We ran PBEsol on HSE06 geometries on Nb on Hf's site next to a vacancy of O in monoclinic HfO2 (P21/c) (charge +2, spin 1/2, on the O site with 3 Hf at a mean 2.08 Å, about C1 symmetry) and found that its N↑ − N↓ summed over all Hf atoms is 0.23 electrons, its N↑ − N↓ summed over all Nb atoms is 0.45 electrons and its N↑ − N↓ summed over all O atoms is 0.32 electrons.